r2SCAN gives a Ga atom (bonded to 4 O; 2.93 Å from the defect) at an O vacancy (charge 0; the missing O was bonded to 2 Ga and 1 Zn; nearest metals Ga at 1.3 Å, Zn at 1.8 Å, Ga at 2.4 Å, Ga at 2.9 Å and Zn at 3.5 Å) in amorphous Ga-Zn-O with Ga:Zn = 5:1 (remark: not checked against measurements; a learned potential made the glass; with the core hole its sign may differ) an initial-state Ga 1s binding-energy shift (relative to its element's mean in the defect-free film) of -0.06 eV and an initial-state Ga 1s binding-energy shift (relative to the same atom without the defect) of 0.05 eV.
r2SCAN predicts that a Ga atom (bonded to 4 O; 3.31 Å from the defect) at an O vacancy (charge 0; the missing O was bonded to 3 Ga; nearest metals Ga at 1.4 Å, Ga at 2.2 Å, Ga at 2.8 Å, Zn at 3.3 Å and Ga at 3.3 Å) in amorphous Ga-Zn oxide (Ga:Zn = 2:1) (remark: not checked against measurements; a learned potential made the glass; with the core hole its sign may differ) has an initial-state Ga 1s binding-energy shift (relative to its element's mean in the defect-free film) of 0.61 eV and an initial-state Ga 1s binding-energy shift (relative to the same atom without the defect) of 0.24 eV.
r2SCAN predicts that a Ga atom (bonded to 5 O; to 4 O without the defect; 3.71 Å from the defect) at an O vacancy holding two H (charge +2; as one H on metal and a hydroxyl; the missing O was bonded to 2 Ga and 1 Zn; nearest metals Ga at 1.8 Å, Ga at 1.9 Å, Zn at 2.6 Å, Ga at 2.9 Å and Ga at 3.7 Å) in amorphous In-Ga-Zn oxide (In:Ga:Zn = 1:4:1) (remark: not checked against measurements; a learned potential made the glass; without the cell's charged background, about 0.2 eV higher per unit of positive charge; with the core hole its sign may differ) has an initial-state Ga 1s binding-energy shift (relative to its element's mean in the defect-free film) of 0.54 eV and an initial-state Ga 1s binding-energy shift (relative to the same atom without the defect) of 0.26 eV.
r2SCAN predicts that a Ga atom (with a share of the trapped electrons; neighbours O at 1.85, 1.96 and 1.98 Å; nearest metal In at 2.73 Å; 2.54 Å from the defect) at interstitial H (charge -1; as a hydroxyl; nearest metals Ga at 2.4 Å, Ga at 2.5 Å, Ga at 2.5 Å, In at 2.9 Å and Ga at 3.2 Å) in amorphous In-Ga-O with In:Ga = 1:2 (remark: not checked against measurements; a learned potential made the glass; metals trap two of the electrons, and in HSE06 such forms are almost never as stable as charge +1; without the cell's charged background, about 0.2 eV higher per unit of positive charge; with the core hole its sign may differ) has an initial-state Ga 1s binding-energy shift (relative to its element's mean in the defect-free film) of -0.16 eV and an initial-state Ga 1s binding-energy shift (relative to the same atom without the defect) of -0.23 eV.